{"compound": "SrH2Se2O6", "space_group": "P-1", "method": "r2SCAN+rVV10", "electron m* at 7° relative to [110] [m_e]": 2.9, "electron effective mass at 9° from c* [m_e]": 6.0, "electron m* at 11° relative to [1−10] [m_e]": 11}
{"compound": "TiTl2Cl5", "space_group": "Pmmm", "method": "r2SCAN+U+rVV10", "electron mass parallel to the a-axis [m_e]": 4.6, "electron effective mass along the c axis [m_e]": 28, "electron mass parallel to the b-axis [m_e]": 37}
{"compound": "RuGaSbO6", "space_group": "P4_2nm", "method": "r²SCAN", "electron effective mass in the ab plane [m_e]": 2.8, "electron effective mass along the c axis [m_e]": 32}
{"compound": "Sr6La3Cu3Ti3O20", "space_group": "Cm", "method": "r²SCAN", "electron mass parallel to the b-axis [m_e]": 1.9, "electron effective mass along the c axis [m_e]": 18, "electron effective mass perpendicular to the bc plane [m_e]": 46}
{"compound": "AlLaH6", "space_group": "R-3m", "method": "r²SCAN", "electron effective mass in the ab plane [m_e]": 0.34, "electron effective mass along the c axis [m_e]": 0.99}
{"compound": "Ag2SeCl", "space_group": "P2_1/c", "method": "r²SCAN", "electron m* at 5° relative to [10−1] [m_e]": 0.51, "electron mass parallel to the b-axis [m_e]": 0.88, "electron m* at 4° relative to [101] [m_e]": 3.3}
{"compound": "CrLuPoO6", "space_group": "P-31c", "method": "r²SCAN", "electron effective mass in the ab plane [m_e]": 3.8, "electron effective mass along the c axis [m_e]": 2.9}
{"compound": "RbH2SeI", "space_group": "Pmma", "method": "r2SCAN+rVV10", "electron effective mass along the c axis [m_e]": 0.36, "electron mass parallel to the a-axis [m_e]": 0.42, "electron mass parallel to the b-axis [m_e]": 0.46}
{"compound": "BiKGeS3", "space_group": "P2_1/m", "method": "r2SCAN+rVV10", "electron mass parallel to the b-axis [m_e]": 0.18, "electron m* at 15° relative to [101] [m_e]": 1.1, "electron m* at 2° relative to [10−1] [m_e]": 2.2}
{"compound": "YCsS4", "space_group": "P4/nbm", "method": "r2SCAN+rVV10", "electron effective mass in the ab plane [m_e]": 0.44, "electron effective mass along the c axis [m_e]": 3.2}
{"compound": "Pa2MnZnO8", "space_group": "C2", "method": "r²SCAN", "electron m* at 3° relative to [10−1] [m_e]": 2.5, "electron mass parallel to the b-axis [m_e]": 5.3, "electron m* at 19° relative to [101] [m_e]": 15}
{"compound": "Sc2Cs3As3", "space_group": "P2_1/m", "method": "r2SCAN+rVV10", "electron mass parallel to the b-axis [m_e]": 1.0, "m_e* at 2° from a [m_e]": 2.6}
{"compound": "Rb2TlGe2Cl7", "space_group": "C2/m", "method": "r2SCAN+rVV10", "electron mass parallel to the a-axis [m_e]": 0.27, "electron mass parallel to the b-axis [m_e]": 0.29, "conduction-band effective mass normal to the (001) plane [m_e]": 11}
{"compound": "SnHgTl2Cl4", "space_group": "C2/m", "method": "r2SCAN+rVV10", "electron mass parallel to the b-axis [m_e]": 0.32, "effective mass of electrons in the [101] direction [m_e]": 0.37, "conduction-band effective mass at 20° from the c axis [m_e]": 0.52}
{"compound": "SnS2", "space_group": "R-3m", "method": "r2SCAN+rVV10", "electron effective mass in the ab plane [m_e]": 0.40, "electron effective mass along the c axis [m_e]": 1.7}
{"compound": "CuCaCsCl4", "space_group": "P2_1/m", "method": "r2SCAN+rVV10", "electron effective mass at 16° from c* [m_e]": 0.41, "electron mass parallel to the b-axis [m_e]": 0.44, "m_e* at 16° from a [m_e]": 0.51}
{"compound": "CdGeAsP", "space_group": "I2_12_12_1", "method": "r²SCAN", "electron effective mass along the c axis [m_e]": 0.059, "electron mass parallel to the a-axis [m_e]": 0.069, "electron mass parallel to the b-axis [m_e]": 0.076}
{"compound": "Cr2Ti5O13", "space_group": "P-1", "method": "r2SCAN+U", "effective electron mass at 8° to the b* axis [m_e]": 0.84, "m_e* at 5° from a [m_e]": 3.4}
{"compound": "Al4Mn3La12Se28", "space_group": "P1", "method": "r2SCAN+rVV10", "effective electron mass at 9° to the b* axis [m_e]": 4.5, "m_e* at 3° from a [m_e]": 8.0, "electron effective mass at 12° from c* [m_e]": 12}
{"compound": "VMgKCl6", "space_group": "C2/c", "method": "r2SCAN+U+rVV10", "electron mass parallel to the a-axis [m_e]": 6.7, "electron mass parallel to the b-axis [m_e]": 9.8}
{"compound": "C18H19N", "space_group": "C2", "method": "r2SCAN+rVV10", "electron effective mass at 12° from c* [m_e]": 8.1, "electron mass parallel to the b-axis [m_e]": 8.4, "m_e* at 12° from a [m_e]": 49}
{"compound": "HgKF", "space_group": "P4/nmm", "method": "r2SCAN+rVV10", "electron effective mass in the ab plane [m_e]": 0.26, "electron effective mass along the c axis [m_e]": 2.4}
{"compound": "GaK3Se3", "space_group": "P2_1/c", "method": "r2SCAN+rVV10", "conduction-band effective mass at 9° from the c axis [m_e]": 0.30, "electron mass parallel to the b-axis [m_e]": 0.31, "m_e* (9° from a*) [m_e]": 0.32}
{"compound": "BePbF4", "space_group": "I4_1/amd", "method": "r²SCAN", "electron effective mass in the ab plane [m_e]": 2.0, "electron effective mass along the c axis [m_e]": 1.3}